Computed values

According to r²SCAN, Rb2LiAlF6 in Fm-3m has an electronic contribution to the dielectric constant from r2SCAN of 2.11.

At the AMSET without the carriers' screening of phonons (r2SCAN's bands fitted to HSE06's, with spin-orbit coupling) level, Ga4GeSb2S in I-42m, tetragonal shows a Fröhlich scattering fraction for holes in the impurity-free crystal at 600 K of 85 %, an AMSET p-type PF_best/PF_worst at 600 K and the optimal doping for the best axis of 1.1, an AMSET best-axis power factor S²σ at optimal hole doping at 600 K of 36.0 μW/(cm K²), an AMSET-predicted p-type electrical conductivity at a carrier density of 10¹⁹ cm⁻³ and T = 600 K of 108 S/cm and a μh (p = 10¹⁹ cm⁻³, 600 K, AMSET) of 67 cm2/V·s.

At the r2SCAN+rVV10 level, ordered MgTe0.25Se0.75 in R3m, rhombohedral shows a shear modulus of 16 GPa and an elastic modulus of 43 GPa.

According to G0W0@r2SCAN, Al10Fe2La in Cmcm, orthorhombic has a G0W0 electron lifetime at 2 eV of 9.9 fs, a hot-electron inelastic mean free path at 2 eV calculated with G0W0 of 3.2 nm, a hot-electron inelastic mean free path at 5 eV calculated with G0W0 of 0.8 nm, an inelastic lifetime τ of 2 eV holes in the G0W0 approximation of 5.1 fs and a G0W0 hole inelastic mean free path at 2 eV of 0.89 nm.

At the r²SCAN level, NiCoMg in Amm2, orthorhombic shows an average volume per atom of 13.0 Å^3/atom.

At the strained cells' levels (r2SCAN, without spin-orbit coupling) level, SnCa3Se4 in P4/mmm, tetragonal shows an electron DP constant of 3.9 eV.

At the r2SCAN+rVV10 level, Sn2BaNa in Amm2, orthorhombic shows a shear modulus of 14 GPa and an elastic modulus of 35 GPa.

According to PBEsol with the coupling to phonons, CaZrAs2 in R-3m has an electronic heat capacity coefficient γel of 1.89 mJ/(mol K²).

At the Boltzmann equation in r2SCAN+U level, Cu2MgP2O8 in P21/c, monoclinic (temperature: 300) (remark: without scattering by spins) shows an average κ_lat (r2SCAN+U, 300 K) of 2.31 W m-1 K-1, a minimum over directions of the lattice thermal conductivity κl at 300 K from Boltzmann transport using r2SCAN with a Hubbard U correction of 1.97 W m-1 K-1 and a ratio of κph along the most conductive direction to that along the least conductive (300 K, Boltzmann equation, r²SCAN+U) of 1.36.

According to HSE06, Zn4Se3S in P-43m has a theoretical E_gap of 2.59 eV.

At the r²SCAN level, ordered CaGeAs1.5P0.5 in C2, monoclinic shows an average volume per atom of 25.0 Å^3/atom.

According to r²SCAN, MnCu3 in Pm-3m has a bulk modulus K of 136 GPa.